Within r2SCAN, zinc impurity at the CSL Σ3 (112)[1-10] symmetric tilt boundary in face-centred cubic rhodium (one solute atom per 0.71 nm²) (remark: only its sign was checked against measurements) is found to have a change in ideal work of separation per segregant atom, Rice-Wang thermodynamic model, segregant at its most favourable site on either fracture surface (negative if embrittling) of -0.63 eV and an areal change in separation energy caused by the solute, for the most favorable site on either fracture surface of -0.14 J m⁻². Within PBEsol, copper at the [1-10] tilt Σ3 (111) symmetric coincidence-site-lattice grain boundary in BCC W (one solute atom per 0.70 nm²) (remark: only its sign in r2SCAN was checked against measurements) is found to have a change in ideal work of separation per segregant atom, Rice-Wang thermodynamic model, segregant at its most favourable site on either fracture surface (negative if embrittling) of -0.54 eV. Within PBEsol, Ti substituting for Cu at the coincidence interface of Al-terminated θ-CuAl2(001) with Ti(0001) (one solute atom per 1.08 nm², matched at 3:15 surface cells, rotated by 15°, Ti strained by 0.1% and -3.6%) (remark: the same calculation in r2SCAN missed its lab check; an idealized interface, with no sites tried inside the Ti; the partner has distorted; the interface was relaxed in a higher electronic state; may depend strongly on the coverage; the conductor would break within itself first; the fracture surfaces are metastable) is found to have a change in Griffith work of interfacial separation per solute atom (Rice-Wang, negative if embrittling), solute on the CuAl2 fracture surface of 0.91 eV. an interstitial B atom at the Ti(0001)/CoSi2(111) coincidence interface with Si termination on the CoSi2 side (one solute atom per 0.86 nm², matched at 7:12 surface cells, rotated by 10.9°, Ti strained by -2.2% and -2.2%) was studied in r2SCAN (remark: this method missed its lab check; an idealized interface, with no sites tried inside the Ti; the partner has distorted; it's nearly two separate defects in one place; the fracture surfaces are metastable; the host has moments that may be an artifact; the interface was relaxed in a higher electronic state; on the faces it's nearly two separate defects; the conductor would break within itself first), where its change in Griffith work of interfacial separation per solute atom (Rice-Wang, negative if embrittling), solute on the CoSi2 fracture surface equals 1.14 eV and its ΔW_sep/A, solute on the CoSi2 fracture surface equals 0.21 J m⁻². Within RPBE, interstitial H at the metastable form of the coincidence interface of Si-terminated NiSi2(111) with N-terminated TiN(111) (one solute atom per 0.88 nm², matched at 7:12 surface cells, rotated by 10.9°, TiN strained by -2.8% and -2.8%) (remark: the same calculation in r2SCAN missed its lab check; an idealized interface, with no sites tried inside the TiN; the clean interface may be only metastable; the fracture surfaces are metastable; the conductor would break within itself first) is found to have a change in Griffith work of interfacial separation per solute atom (Rice-Wang, negative if embrittling), solute on the NiSi2 fracture surface of -0.58 eV. Within RPBE+D4, Cu at the coincidence interface of Rh(111) with two sheets of graphene (one solute atom per 0.81 nm², matched at 13:16 surface cells, rotated by 13.9°, graphene strained by -1.6% and -1.6%) (remark: the same calculation in r2SCAN missed its lab check; an idealized interface, with no sites tried inside the graphene; its dispersion energy is unsure; its electronic state is unsure) is found to have a change in work of separation per solute atom (Rice-Wang model, solute left on the graphene surface, negative for embrittlement) of 3.57 eV. Within r2SCAN, Ti substituting for Al at the coincidence interface of Al-terminated θ-CuAl2(001) with TiN(001) (one solute atom per 0.72 nm², matched at 1:4 surface cells, rotated by 0°, TiN strained by 0.3% and 0.3%) (remark: this method missed its lab check; an idealized interface, with no sites tried inside the TiN) is found to have a change in Griffith work of interfacial separation per solute atom (Rice-Wang, negative if embrittling), solute on the TiN fracture surface of 3.44 eV and a ΔW_sep/A, solute on the TiN fracture surface of 0.77 J m⁻². Within PBEsol, Ag at the coincidence boundary between Ru (0001) and WC-prototype TaN (0001) terminated by N (one solute atom per 1.01 nm², matched at 16:13 surface cells, rotated by 13.9°, TaN strained by 2.2% and 2.2%) (remark: the same calculation in r2SCAN missed its lab check; an idealized interface, with no sites tried inside the TaN; the fracture surfaces are metastable) is found to have a change in Griffith work of interfacial separation per solute atom (Rice-Wang, negative if embrittling), solute on the TaN fracture surface of -0.20 eV.